{"compound": "zinc-blende Si0.5Ge0.5", "system": "(Ga_Si–H_i) defect complex, ordered arrangement of the alloy atoms", "method": "HSE06", "remark": "shallow levels aren't counted", "highest stable charge [e]": 0, "lowest stable charge [e]": -2}
{"compound": "monoclinic HfO2", "space_group": "P2_1/c", "system": "(Lu_Hf–V_O) defect complex", "method": "HSE06", "remark": "shallow levels aren't counted", "highest stable charge [e]": 1, "lowest stable charge [e]": -2}